Relaxed structures from a DFT study of Mg substituting for Ni at the (011) twin boundary in MnP-type NiSi

They can include metastable forms and reference structures, such as a clean host or a free molecule. Learned potentials proposed many of the starting structures, and made any amorphous part.

A periodic cell (MgNi79Si80), relaxed in r2SCAN with the first 24 atoms held:
160
Lattice="5.111 6.4961 0 -5.111 6.4961 0 0 0 28.746" pbc="T T T"
Ni 1.278 2.086 0
Ni -1.278 2.733 0
Ni -1.278 5.334 0
Ni 3.833 5.334 0
Ni -3.833 5.981 0
Ni 1.278 5.981 0
Ni 1.278 8.582 0
Ni -1.278 9.229 0
Si -0.401 0.762 0.951
Si 0.401 4.01 0.951
Si -0.401 7.258 0.951
Si 0.401 10.507 0.951
Si -2.846 5.54 1.96
Si 2.265 5.54 1.96
Si -2.265 8.788 1.96
Si 2.846 8.788 1.96
Si -0.291 2.292 26.787
Si 0.291 5.54 26.787
Si -0.291 8.788 26.787
Si 0.291 12.036 26.787
Si -2.956 4.011 27.796
Si 2.155 4.01 27.796
Si -2.155 7.258 27.796
Si 2.956 7.258 27.796
Ni -1.218 4.21 2.677
Ni -3.894 7.461 2.679
Ni 1.217 7.461 2.68
Ni -1.219 10.707 2.678
Ni 1.315 3.664 3.067
Ni -1.318 6.911 3.065
Ni 3.794 6.91 3.064
Ni 1.315 10.159 3.066
Si -0.346 2.342 3.832
Si 0.343 5.592 3.829
Si -0.348 8.839 3.832
Si 0.345 12.089 3.828
Si -2.185 3.985 4.777
Si 2.925 3.986 4.779
Si -2.926 7.235 4.779
Si 2.186 7.232 4.779
Ni 1.24 2.687 5.576
Ni -1.244 5.937 5.573
Ni 3.87 5.936 5.57
Ni 1.24 9.182 5.569
Ni -1.317 2.099 5.909
Ni -3.793 5.347 5.904
Ni 1.313 5.346 5.903
Ni -1.319 8.597 5.912
Si 0.365 0.798 6.685
Si -0.373 4.05 6.681
Si 0.359 7.295 6.682
Si -0.366 10.546 6.678
Si -2.194 5.686 7.65
Si 2.917 5.675 7.643
Si -2.916 8.925 7.65
Si 2.196 8.924 7.639
Ni 1.231 4.375 8.4
Ni -1.241 7.629 8.437
Ni 3.871 7.624 8.416
Ni 1.24 10.872 8.406
Ni -1.324 3.797 8.761
Ni -3.796 7.042 8.771
Ni 1.314 7.035 8.755
Ni -1.311 10.292 8.756
Si -0.365 5.736 9.55
Si 0.392 8.993 9.538
Si -0.351 12.235 9.547
Si 0.358 2.496 9.554
Si 2.172 4.117 10.482
Si -2.931 4.16 10.505
Si -2.224 7.374 10.52
Si 2.88 7.385 10.488
Ni -1.223 9.318 11.198
Ni -1.262 2.834 11.262
Ni 1.234 6.056 11.291
Ni -3.882 6.083 11.355
Ni -1.337 5.495 11.635
Ni 3.751 5.468 11.593
Ni 1.313 2.273 11.669
Ni 1.332 8.773 11.661
Si -0.428 0.93 12.284
Si 0.291 4.188 12.401
Si -0.3 7.429 12.381
Si 0.261 10.672 12.416
Si -2.033 9.115 13.28
Si -2.913 5.602 13.415
Si 2.173 5.77 13.41
Si 2.971 8.971 13.405
Ni -1.242 4.423 14.34
Ni 1.276 3.794 14.373
Ni -1.3 7.082 14.352
Ni 3.853 7.082 14.395
Ni 1.276 7.646 14.373
Mg -3.834 7.76 14.373
Ni 1.277 10.181 14.374
Ni -1.316 10.92 14.405
Si 0.38 5.77 15.336
Si -0.419 8.971 15.341
Si 0.355 12.099 15.332
Si -0.525 2.618 15.466
Si -2.817 4.178 16.33
Si 2.263 4.19 16.344
Si 2.854 7.43 16.366
Si -2.129 7.428 16.463
Ni 1.24 2.275 17.077
Ni 3.891 5.497 17.113
Ni 1.221 8.775 17.084
Ni -1.197 5.47 17.154
Ni -3.786 6.085 17.391
Ni -1.334 2.823 17.549
Ni 1.319 6.058 17.455
Ni -1.295 9.332 17.485
Si -0.333 0.88 18.227
Si 0.374 10.658 18.242
Si 0.382 4.119 18.265
Si -0.326 7.388 18.259
Si -2.206 5.741 19.2
Si 2.919 5.738 19.197
Si -2.915 8.994 19.193
Si 2.162 8.995 19.208
Ni -1.246 3.797 19.991
Ni -3.871 7.044 19.976
Ni 1.241 7.037 19.991
Ni -1.232 10.295 19.986
Ni 1.323 4.377 20.346
Ni -1.317 7.626 20.331
Ni 3.795 7.63 20.31
Ni 1.314 10.874 20.34
Si 0.36 2.431 21.096
Si -0.363 5.677 21.104
Si 0.358 8.926 21.107
Si -0.362 12.184 21.097
Si -2.191 4.051 22.068
Si 2.927 4.051 22.066
Si -2.921 7.295 22.061
Si 2.196 7.296 22.065
Ni -1.237 2.102 22.835
Ni -3.874 5.349 22.843
Ni 1.242 5.348 22.844
Ni -1.239 8.596 22.837
Ni 1.315 2.688 23.171
Ni -1.316 5.937 23.177
Ni 3.798 5.938 23.174
Ni 1.315 9.183 23.177
Si 0.37 0.74 23.968
Si -0.37 3.986 23.967
Si 0.369 7.234 23.969
Si -0.371 10.482 23.97
Si -2.901 5.592 24.919
Si 2.212 5.592 24.918
Si -2.209 8.839 24.915
Si 2.904 8.84 24.915
Ni 1.24 3.664 25.68
Ni -1.239 6.911 25.683
Ni 3.873 6.911 25.682
Ni 1.24 10.159 25.681
Ni -1.337 4.211 26.068
Ni -3.773 7.461 26.068
Ni 1.338 7.461 26.067
Ni -1.338 10.707 26.07

A periodic cell (MgNi79Si80), relaxed in r2SCAN with the first 24 atoms held:
160
Lattice="5.111 6.4961 0 -5.111 6.4961 0 0 0 28.746" pbc="T T T"
Ni 1.278 2.086 0
Ni -1.278 2.733 0
Ni -1.278 5.334 0
Ni 3.833 5.334 0
Ni -3.833 5.981 0
Ni 1.278 5.981 0
Ni 1.278 8.582 0
Ni -1.278 9.229 0
Si -0.401 0.762 0.951
Si 0.401 4.01 0.951
Si -0.401 7.258 0.951
Si 0.401 10.507 0.951
Si -2.846 5.54 1.96
Si 2.265 5.54 1.96
Si -2.265 8.788 1.96
Si 2.846 8.788 1.96
Si -0.291 2.292 26.787
Si 0.291 5.54 26.787
Si -0.291 8.788 26.787
Si 0.291 12.036 26.787
Si -2.956 4.011 27.796
Si 2.155 4.01 27.796
Si -2.155 7.258 27.796
Si 2.956 7.258 27.796
Ni -1.216 4.21 2.67
Ni -3.89 7.457 2.676
Ni 1.22 7.457 2.673
Ni -1.216 10.708 2.678
Ni 1.323 3.663 3.064
Ni -1.314 6.908 3.062
Ni 3.798 6.91 3.065
Ni 1.318 10.158 3.063
Si -0.333 2.342 3.817
Si 0.347 5.588 3.822
Si -0.341 8.836 3.819
Si 0.349 12.085 3.826
Si -2.18 3.967 4.769
Si 2.938 3.973 4.777
Si -2.918 7.219 4.773
Si 2.185 7.217 4.773
Ni 1.258 2.677 5.577
Ni -1.233 5.92 5.564
Ni 3.877 5.921 5.565
Ni 1.242 9.167 5.562
Ni -1.304 2.076 5.872
Ni -3.783 5.326 5.896
Ni 1.32 5.333 5.895
Ni -1.307 8.576 5.894
Si 0.391 0.779 6.661
Si -0.373 4.026 6.655
Si 0.369 7.28 6.678
Si -0.359 10.529 6.69
Si -2.169 5.651 7.642
Si 2.918 5.66 7.633
Si -2.874 8.907 7.643
Si 2.207 8.907 7.621
Ni 3.901 7.615 8.334
Ni 1.232 4.342 8.357
Ni -1.223 7.589 8.428
Ni 1.262 10.853 8.398
Ni -1.298 3.761 8.747
Ni -3.75 7.022 8.748
Ni 1.315 7.015 8.757
Ni -1.299 10.311 8.795
Si 0.369 2.449 9.539
Si 0.365 8.977 9.505
Si -0.322 12.268 9.526
Si -0.342 5.693 9.591
Si 2.139 4.035 10.415
Si 2.972 7.315 10.409
Si -2.844 4.083 10.475
Si -2.177 7.326 10.529
Ni -1.203 2.751 11.315
Ni -3.863 5.984 11.326
Ni 1.284 5.981 11.337
Ni -1.206 9.272 11.311
Ni 1.413 8.578 11.486
Ni 1.391 2.247 11.634
Ni -1.324 5.478 11.7
Mg 3.733 5.332 11.963
Si 0.584 10.431 12.35
Si 0.314 4.141 12.429
Si -0.256 7.4 12.414
Si -0.14 1.006 12.543
Si -2.144 9.024 13.442
Si 2.857 8.954 13.409
Si -2.976 5.734 13.465
Si 1.96 5.774 13.65
Ni 1.233 3.747 14.45
Ni -1.297 4.383 14.353
Ni -1.294 7.046 14.369
Ni 3.788 6.994 14.366
Ni -3.831 7.663 14.472
Ni 1.262 10.285 14.455
Ni 1.243 7.679 14.58
Ni -1.378 10.909 14.583
Si -0.451 2.466 15.353
Si 0.276 5.719 15.438
Si -0.434 8.992 15.385
Si 0.361 12.222 15.372
Si -2.861 4.191 16.396
Si 2.216 4.204 16.417
Si -2.259 7.427 16.379
Si 2.848 7.436 16.384
Ni 1.198 2.264 17.095
Ni 3.872 5.511 17.134
Ni 1.199 8.757 17.12
Ni -1.255 5.502 17.187
Ni -1.337 2.813 17.49
Ni -3.813 6.079 17.485
Ni 1.285 6.077 17.505
Ni -1.336 9.319 17.492
Si -0.366 0.89 18.26
Si 0.336 4.125 18.265
Si -0.376 7.395 18.278
Si 0.341 10.633 18.259
Si 2.901 5.746 19.216
Si -2.219 5.753 19.244
Si -2.942 8.989 19.2
Si 2.169 8.991 19.209
Ni -1.259 3.796 20.001
Ni -3.896 7.048 20.006
Ni 1.223 7.045 20.005
Ni -1.259 10.292 19.995
Ni 1.3 4.377 20.345
Ni 3.777 7.632 20.34
Ni 1.298 10.874 20.347
Ni -1.339 7.637 20.353
Si 0.346 2.435 21.111
Si -0.376 5.686 21.114
Si 0.347 8.93 21.112
Si -0.38 12.178 21.109
Si -2.203 4.054 22.077
Si 2.909 4.052 22.074
Si -2.934 7.301 22.081
Si 2.18 7.302 22.077
Ni -1.249 2.106 22.845
Ni -3.885 5.351 22.85
Ni 1.228 5.352 22.849
Ni -1.25 8.601 22.848
Ni 1.304 2.694 23.183
Ni -1.324 5.939 23.187
Ni 3.786 5.94 23.183
Ni 1.305 9.189 23.184
Si 0.36 0.743 23.974
Si -0.379 3.989 23.975
Si 0.362 7.238 23.975
Si -0.38 10.486 23.975
Si -2.907 5.593 24.923
Si 2.205 5.593 24.922
Si -2.214 8.841 24.923
Si 2.898 8.841 24.922
Ni 1.236 3.664 25.684
Ni -1.243 6.911 25.686
Ni 3.868 6.911 25.686
Ni 1.235 10.16 25.684
Ni -1.34 4.213 26.075
Ni -3.776 7.461 26.072
Ni 1.336 7.461 26.073
Ni -1.34 10.709 26.076

A periodic cell (MgNi79Si80), relaxed in r2SCAN with the first 24 atoms held:
160
Lattice="5.111 6.4961 0 -5.111 6.4961 0 0 0 28.746" pbc="T T T"
Ni 1.278 2.086 0
Ni -1.278 2.733 0
Ni -1.278 5.334 0
Ni 3.833 5.334 0
Ni -3.833 5.981 0
Ni 1.278 5.981 0
Ni 1.278 8.582 0
Ni -1.278 9.229 0
Si -0.401 0.762 0.951
Si 0.401 4.01 0.951
Si -0.401 7.258 0.951
Si 0.401 10.507 0.951
Si -2.846 5.54 1.96
Si 2.265 5.54 1.96
Si -2.265 8.788 1.96
Si 2.846 8.788 1.96
Si -0.291 2.292 26.787
Si 0.291 5.54 26.787
Si -0.291 8.788 26.787
Si 0.291 12.036 26.787
Si -2.956 4.011 27.796
Si 2.155 4.01 27.796
Si -2.155 7.258 27.796
Si 2.956 7.258 27.796
Ni -1.215 4.214 2.675
Ni -3.895 7.459 2.671
Ni 1.218 7.459 2.676
Ni -1.219 10.711 2.679
Ni 1.319 3.664 3.063
Ni -1.315 6.91 3.064
Ni 3.793 6.912 3.067
Ni 1.315 10.161 3.06
Si -0.343 2.345 3.825
Si 0.349 5.592 3.833
Si -0.352 8.843 3.828
Si 0.342 12.09 3.826
Si -2.178 3.985 4.77
Si 2.924 3.999 4.781
Si -2.922 7.239 4.768
Si 2.187 7.237 4.777
Ni 1.238 9.194 5.547
Ni 1.243 2.694 5.567
Ni -1.243 5.935 5.567
Ni 3.87 5.944 5.589
Ni -1.309 2.108 5.901
Ni -3.793 5.346 5.894
Ni 1.315 5.353 5.917
Ni -1.327 8.609 5.907
Si 0.396 0.81 6.665
Si -0.35 4.048 6.697
Si 0.36 7.312 6.663
Si -0.356 10.545 6.676
Si -2.229 5.685 7.622
Si 2.176 8.922 7.621
Si 2.907 5.667 7.664
Si -2.937 8.963 7.66
Ni 3.894 7.62 8.336
Ni -1.254 7.646 8.403
Ni 1.238 10.863 8.439
Ni 1.228 4.411 8.507
Ni -1.343 3.756 8.746
Ni 1.301 7.066 8.74
Ni -3.792 7.061 8.771
Ni -1.285 10.268 8.754
Si -0.5 5.74 9.427
Si -0.359 12.243 9.544
Si 0.346 2.49 9.597
Si 0.385 8.98 9.597
Si 3.046 7.533 10.412
Si 2.289 4.022 10.492
Si -2.909 4.17 10.54
Si -2.206 7.424 10.523
Ni -1.226 2.885 11.32
Ni -3.866 6.095 11.317
Mg 1.195 6.177 11.275
Ni -1.206 9.333 11.338
Ni 3.747 5.563 11.613
Ni 1.336 2.285 11.719
Ni -1.303 5.583 11.651
Ni 1.33 8.813 11.716
Si -0.3 0.955 12.424
Si 0.269 10.744 12.444
Si -0.412 7.578 12.535
Si 0.168 4.129 12.621
Si -2.943 5.701 13.439
Si 2.955 8.963 13.438
Si -2.174 8.973 13.511
Si 2.225 5.56 13.574
Ni 1.277 7.573 14.289
Ni 3.833 6.975 14.387
Ni -3.84 7.609 14.423
Ni 1.272 10.235 14.378
Ni 1.268 3.673 14.517
Ni -1.297 4.35 14.527
Ni -1.297 6.946 14.455
Ni -1.266 10.83 14.594
Si -0.429 2.399 15.387
Si 0.401 5.707 15.393
Si -0.334 8.886 15.385
Si 0.407 12.192 15.366
Si -2.89 4.143 16.386
Si 2.249 4.187 16.447
Si -2.274 7.423 16.387
Si 2.819 7.382 16.352
Ni 1.205 2.253 17.098
Ni -1.24 5.485 17.099
Ni 3.907 5.483 17.134
Ni 1.225 8.712 17.166
Ni -1.334 2.787 17.482
Ni -3.8 6.042 17.48
Ni 1.311 6.044 17.517
Ni -1.304 9.29 17.481
Si -0.352 0.866 18.252
Si 0.324 4.113 18.263
Si -0.368 7.351 18.262
Si 0.359 10.604 18.271
Si -2.198 5.721 19.201
Si 2.926 5.729 19.219
Si -2.925 8.973 19.196
Si 2.19 8.975 19.235
Ni -1.242 3.779 20.005
Ni -3.873 7.026 19.995
Ni 1.236 7.024 20.002
Ni -1.245 10.275 19.998
Ni 1.311 4.362 20.337
Ni -1.326 7.609 20.337
Ni 3.795 7.614 20.336
Ni 1.317 10.861 20.352
Si 0.363 2.416 21.104
Si -0.367 5.667 21.107
Si 0.354 8.912 21.11
Si -0.364 12.163 21.109
Si -2.192 4.042 22.081
Si 2.919 4.044 22.073
Si -2.922 7.289 22.073
Si 2.192 7.291 22.074
Ni -1.238 2.094 22.846
Ni -3.874 5.343 22.847
Ni 1.237 5.345 22.843
Ni -1.241 8.589 22.845
Ni 1.314 2.684 23.176
Ni -1.316 5.932 23.181
Ni 3.795 5.931 23.182
Ni 1.312 9.178 23.183
Si 0.37 0.734 23.972
Si -0.369 3.982 23.973
Si 0.369 7.229 23.973
Si -0.372 10.476 23.973
Si -2.902 5.59 24.922
Si 2.209 5.59 24.92
Si -2.211 8.838 24.92
Si 2.901 8.839 24.921
Ni 1.239 3.662 25.684
Ni -1.24 6.91 25.684
Ni 3.871 6.91 25.683
Ni 1.239 10.158 25.684
Ni -1.338 4.212 26.071
Ni -3.774 7.459 26.072
Ni 1.337 7.459 26.071
Ni -1.338 10.708 26.071

A periodic cell (MgNi79Si80), relaxed in r2SCAN with the first 24 atoms held:
160
Lattice="5.111 6.4961 0 -5.111 6.4961 0 0 0 28.746" pbc="T T T"
Ni 1.278 2.086 0
Ni -1.278 2.733 0
Ni -1.278 5.334 0
Ni 3.833 5.334 0
Ni -3.833 5.981 0
Ni 1.278 5.981 0
Ni 1.278 8.582 0
Ni -1.278 9.229 0
Si -0.401 0.762 0.951
Si 0.401 4.01 0.951
Si -0.401 7.258 0.951
Si 0.401 10.507 0.951
Si -2.846 5.54 1.96
Si 2.265 5.54 1.96
Si -2.265 8.788 1.96
Si 2.846 8.788 1.96
Si -0.291 2.292 26.787
Si 0.291 5.54 26.787
Si -0.291 8.788 26.787
Si 0.291 12.036 26.787
Si -2.956 4.011 27.796
Si 2.155 4.01 27.796
Si -2.155 7.258 27.796
Si 2.956 7.258 27.796
Ni -1.221 4.211 2.677
Ni -3.896 7.46 2.676
Ni 1.214 7.46 2.675
Ni -1.221 10.708 2.68
Ni 1.311 3.662 3.063
Ni -1.321 6.911 3.064
Ni 3.79 6.911 3.065
Ni 1.311 10.158 3.063
Si -0.352 2.344 3.829
Si 0.339 5.592 3.827
Si -0.353 8.838 3.833
Si 0.341 12.089 3.829
Si -2.197 3.988 4.776
Si 2.914 3.987 4.778
Si -2.933 7.236 4.777
Si 2.173 7.235 4.775
Ni 1.228 2.688 5.569
Ni -1.252 5.939 5.571
Ni 3.856 5.938 5.567
Ni 1.229 9.184 5.571
Ni -1.333 2.1 5.903
Ni -3.806 5.352 5.906
Ni 1.301 5.35 5.905
Ni -1.331 8.6 5.913
Si 0.346 0.8 6.676
Si -0.382 4.048 6.672
Si 0.348 7.297 6.684
Si -0.376 10.55 6.675
Si -2.203 5.679 7.645
Si 2.891 5.674 7.64
Si -2.944 8.919 7.647
Si 2.178 8.928 7.644
Ni 1.206 4.372 8.41
Ni -1.26 7.62 8.422
Ni 3.848 7.619 8.415
Ni 1.225 10.883 8.416
Ni -1.346 10.286 8.734
Ni -1.332 3.789 8.751
Ni -3.824 7.033 8.755
Ni 1.291 7.036 8.764
Si 0.354 9.001 9.518
Si -0.41 12.226 9.536
Si 0.333 2.484 9.55
Si -0.387 5.731 9.574
Si -2.9 4.132 10.492
Si 2.14 4.142 10.488
Si -2.252 7.37 10.492
Si 2.887 7.369 10.505
Ni -3.923 6.039 11.23
Ni -1.283 9.346 11.184
Ni -1.256 2.801 11.296
Ni 1.215 6.062 11.313
Ni 1.293 2.256 11.645
Ni 3.733 5.489 11.638
Ni 1.344 8.767 11.608
Ni -1.362 5.511 11.69
Si -0.349 7.525 12.235
Si -0.329 0.906 12.383
Si 0.265 4.175 12.44
Si 0.221 10.621 12.385
Si -3.105 5.53 13.296
Si -2.164 8.977 13.323
Si 2.135 5.688 13.432
Si 2.921 8.88 13.42
Ni -3.846 7.555 14.23
Ni 1.299 3.662 14.384
Ni -1.279 4.276 14.371
Mg -1.281 6.759 14.374
Ni 3.832 6.952 14.374
Ni 1.255 10.158 14.364
Ni -1.279 10.842 14.373
Ni 1.286 7.555 14.512
Si -0.368 2.384 15.327
Si 0.42 12.185 15.314
Si 0.547 5.532 15.449
Si -0.395 8.977 15.423
Si -2.821 4.177 16.305
Si 2.333 4.127 16.361
Si 2.882 7.404 16.363
Si -2.207 7.528 16.515
Ni 1.209 2.273 17.137
Ni -1.195 5.513 17.057
Ni 3.932 5.492 17.109
Ni 1.261 8.755 17.1
Ni -3.772 6.064 17.432
Ni -1.301 2.802 17.451
Ni 1.366 6.04 17.516
Ni -1.273 9.348 17.563
Si -0.332 0.875 18.242
Si 0.342 4.134 18.254
Si -0.304 7.372 18.255
Si 0.415 10.64 18.258
Si -2.17 5.733 19.174
Si 2.964 5.732 19.211
Si -2.911 9.002 19.229
Si 2.221 8.981 19.196
Ni -1.224 3.79 19.996
Ni -3.848 7.037 19.983
Ni 1.268 7.035 19.991
Ni -1.211 10.287 20.013
Ni 1.329 4.388 20.33
Ni -1.296 7.621 20.325
Ni 3.817 7.62 20.332
Ni 1.349 10.869 20.336
Si 0.377 2.433 21.102
Si -0.353 5.68 21.102
Si 0.388 8.92 21.099
Si -0.336 12.171 21.107
Si -2.175 4.049 22.075
Si 2.931 4.054 22.072
Si -2.904 7.298 22.063
Si 2.209 7.297 22.071
Ni -1.223 2.1 22.843
Ni -3.857 5.351 22.842
Ni 1.25 5.353 22.84
Ni -1.226 8.6 22.834
Ni 1.326 2.688 23.176
Ni -1.304 5.939 23.176
Ni 3.81 5.939 23.179
Ni 1.327 9.184 23.177
Si 0.382 0.74 23.972
Si -0.358 3.989 23.971
Si 0.377 7.237 23.97
Si -0.358 10.483 23.969
Si -2.895 5.592 24.92
Si 2.214 5.593 24.918
Si -2.203 8.839 24.914
Si 2.907 8.84 24.918
Ni 1.245 3.662 25.684
Ni -1.234 6.912 25.683
Ni 3.876 6.911 25.682
Ni 1.244 10.159 25.684
Ni -1.334 4.211 26.069
Ni -3.77 7.46 26.072
Ni 1.34 7.46 26.071
Ni -1.334 10.708 26.066

A slab (MgNi79Si80), relaxed in r2SCAN with the first 24 atoms held:
160
Lattice="5.111 6.4961 0 -5.111 6.4961 0 0 0 40.47" pbc="T T F"
Si -0.293 2.347 19.711
Si 0.298 5.595 19.711
Si -0.293 8.843 19.711
Si 0.298 12.091 19.711
Si -2.95 4.055 20.719
Si 2.161 4.055 20.719
Si -2.156 7.303 20.719
Si 2.955 7.303 20.719
Ni 1.278 2.13 21.662
Ni -1.276 2.772 21.68
Ni -1.273 5.379 21.662
Ni 3.838 5.378 21.662
Ni -3.829 6.02 21.68
Ni 1.282 6.02 21.68
Ni 1.278 8.627 21.662
Ni -1.276 9.268 21.68
Si -0.399 0.802 22.62
Si 0.404 4.05 22.62
Si -0.399 7.298 22.62
Si 0.404 10.546 22.62
Si -2.842 5.568 23.636
Si 2.269 5.568 23.636
Si -2.263 8.816 23.636
Si 2.848 8.816 23.636
Si -2.956 5.706 6.502
Si 2.155 5.706 6.502
Si -2.151 8.954 6.503
Si 2.96 8.955 6.503
Ni 1.283 3.759 7.286
Ni -1.279 7.007 7.286
Ni 3.832 7.007 7.286
Ni 1.283 10.255 7.286
Ni -1.343 4.396 7.514
Ni -3.764 7.644 7.514
Ni 1.348 7.644 7.513
Ni -1.343 10.892 7.514
Si -0.347 2.459 8.211
Si 0.352 5.707 8.211
Si -0.347 8.955 8.211
Si 0.352 12.203 8.211
Si -2.886 4.221 9.262
Si 2.225 4.221 9.261
Si -2.221 7.469 9.261
Si 2.89 7.469 9.261
Ni 1.233 2.287 10.027
Ni -1.228 5.535 10.027
Ni 3.883 5.535 10.027
Ni 1.233 8.783 10.027
Ni -1.305 2.862 10.345
Ni -3.802 6.11 10.345
Ni 1.31 6.111 10.345
Ni -1.305 9.359 10.345
Si -0.355 0.925 11.129
Si 0.36 4.174 11.129
Si -0.355 7.422 11.13
Si 0.36 10.67 11.129
Si -2.197 5.814 12.093
Si 2.914 5.814 12.093
Si -2.909 9.062 12.093
Si 2.202 9.062 12.093
Ni -1.237 3.871 12.882
Ni -3.87 7.119 12.882
Ni 1.241 7.119 12.882
Ni -1.237 10.367 12.882
Ni 1.319 4.455 13.209
Ni -1.314 7.704 13.209
Ni 3.797 7.704 13.209
Ni 1.318 10.951 13.209
Si 0.365 2.511 13.999
Si -0.36 5.759 13.998
Si 0.365 9.007 13.999
Si -0.361 12.255 13.998
Si -2.195 4.118 14.962
Si 2.917 4.118 14.962
Si -2.912 7.366 14.963
Si 2.199 7.366 14.962
Ni -1.236 2.173 15.738
Ni -3.87 5.421 15.737
Ni 1.241 5.421 15.738
Ni -1.236 8.669 15.738
Ni 1.317 2.753 16.086
Ni -1.312 6.001 16.085
Ni 3.799 6.001 16.086
Ni 1.317 9.249 16.086
Si 0.368 0.806 16.876
Si -0.364 4.054 16.876
Si 0.368 7.302 16.876
Si -0.364 10.55 16.877
Si -2.904 5.648 17.825
Si 2.207 5.649 17.825
Si -2.202 8.897 17.826
Si 2.909 8.897 17.825
Ni 1.242 3.717 18.601
Ni -1.238 6.965 18.601
Ni 3.873 6.965 18.602
Ni 1.242 10.213 18.602
Ni -1.334 4.271 18.978
Ni -3.772 7.519 18.977
Ni 1.339 7.519 18.978
Ni -1.334 10.767 18.978
Ni -1.216 4.238 24.354
Ni -3.89 7.486 24.359
Ni 1.222 7.482 24.35
Ni -1.215 10.736 24.359
Ni 1.32 3.692 24.745
Ni -1.314 6.94 24.746
Ni 3.8 6.941 24.743
Ni 1.319 10.187 24.74
Si -0.339 2.373 25.516
Si 0.342 5.617 25.514
Si -0.335 8.864 25.506
Si 0.345 12.112 25.516
Si -2.196 4.014 26.462
Si 2.937 4.003 26.469
Si -2.928 7.259 26.468
Si 2.195 7.252 26.459
Ni 1.243 2.71 27.271
Ni -1.247 5.956 27.27
Ni 3.877 5.95 27.272
Ni 1.244 9.198 27.263
Ni -1.324 2.125 27.59
Ni -3.801 5.373 27.6
Ni 1.324 5.36 27.586
Ni -1.309 8.609 27.579
Si 0.378 7.311 28.349
Si 0.344 0.819 28.385
Si -0.366 4.064 28.352
Si -0.333 10.546 28.403
Si -2.22 5.627 29.346
Si 2.931 5.652 29.339
Si -2.896 8.886 29.33
Si 2.171 8.919 29.363
Ni 1.261 4.325 30.061
Ni -1.23 7.578 30.058
Ni 3.845 7.59 30.131
Ni 1.225 10.848 30.22
Ni -1.327 3.734 30.41
Ni -3.794 7.009 30.424
Ni 1.328 7.004 30.421
Ni -1.317 10.275 30.466
Si -0.337 5.672 31.13
Si 0.329 2.442 31.204
Si 0.304 8.916 31.234
Si -0.392 12.228 31.324
Si 2.195 3.918 32.174
Si -2.139 7.187 32.188
Si -2.842 3.81 32.301
Si 2.881 7.133 32.319
Ni -3.781 5.793 32.754
Ni 1.153 5.853 32.872
Ni -1.152 2.545 33
Ni -1.238 9.13 32.995
Ni 1.303 1.933 33.148
Ni -1.249 5.198 33.103
Ni 1.226 8.457 33.212
Si 4.788 6.879 33.816
Si 0.303 10.557 33.791
Si 0.452 3.926 34.017
Si -0.443 7.119 33.994
Mg 2.942 4.999 34.567
